Calculations on O interstitial defect in a low-density amorphous InGaZnO$_{4}$ network (5.24 g cm⁻³) (mean over sites) with HSE06 (relaxed in HSE06) (remark: a learned potential made the glass; not checked against measurements; it may sooner change its charge at some sites; a lower hop is often missed; the sites that gave a value needn't be typical) yield a lowest single-hop barrier (charge -2, the spare oxide ion moves on) of 0.90 eV.
Calculations on oxygen vacancy in amorphous indium–hafnium oxide (In:Hf atomic ratio 5:1) (mean over sites) with DD-PBE0 (remark: a learned potential made the glass; not checked against measurements; only 8 of 24 sites gave a value; in r2SCAN it would probably ionise first at most sites; a larger cell would probably lower r2SCAN's barrier at most sites) yield a lowest single-hop vacancy migration barrier, charge 0 of 1.56 eV.
With hybrid DFT (HSE06), we obtain for oxygen vacancy in amorphous tin–zinc oxide (Sn:Zn atomic ratio 2:1) (mean over sites) (remark: a learned potential made the glass; not checked against measurements) a lowest single-hop vacancy migration barrier, charge +2 of 0.71 eV.
Calculations on interstitial O in amorphous Ga-Zn oxide (Ga:Zn = 1:2) (mean over sites) with HSE06 (relaxed in HSE06) (remark: a learned potential made the glass; not checked against measurements; it may sooner change its charge at most sites; a lower hop is often missed) yield a lowest single-hop barrier (charge 0, the O-O bond passes to another pair of O) of 1.49 eV.